First-principles data

MACE-MPA-0 (machine-learned potential) gives phosphorus at the nitrogen position (site 2 of 2) in orthorhombic magnesium germanium nitride in Pna21, orthorhombic (1/16 substitution) a ΔE_sub of 1.86 eV.

DFT (PBEsol) predicts that Se substituting for Nb in palmierite-type Ba3Nb2O8 in R-3m (1 in 4) has a cell parameter a of 5.997 angstrom, a c of 21.08 angstrom, an average of the 4 shortest interatomic distances from the doping site of 1.792 angstrom and a relative change in volume per atom of -0.875 %.

DFT (PBEsol) predicts that a neutral tungsten-on-cobalt antisite (next to 2 Co, 6 Rh, 2 Ti and 2 W) in TiWRh3Co3 in P-4m2, tetragonal (32-atom simulation cell, with respect to the elemental phases) has a formation energy of 1.04 eV.

PET-OMat-S (machine-learned potential) gives Fe4Ir in I4/m, tetragonal a GH of 87.87 GPa, a Hill-averaged Young's modulus of 218.5 GPa, an elastic modulus C11 of 257.4 GPa, an elastic modulus C12 of 70.49 GPa, an elastic modulus C13 of 100.5 GPa and an elastic modulus C33 of 220.5 GPa.

hybrid DFT (HSE06) predicts that Ag2Te2S in P-1, triclinic has a DOS near EF (about ±0.4 eV) of 0.346 states/eV per atom.

DFT (PBEsol) predicts that the (010) surface of Ge3SiC4 in Cm (6.5 Å film) has an E_vac − EF of 4.72 eV.

HSE12s gives the (110) C49 titanium disilicide surface (6.8 Å slab) (remark: doubtful: it includes the strain energy of another functional's geometry) a surface energy per unit area of 2.13 J m-2.

DFT (r2SCAN) predicts that the (10-10) Ca2Cu3 surface in P-3m1, trigonal (10.6 Å slab) has a surface energy per unit area of 1.08 J m-2.